Within GFN1-xTB (tight binding), Si₂SnGe (space group Pm) is found to have an energy of mixing from SiGe and SiSn in the Pm structure of -103.9 meV/atom.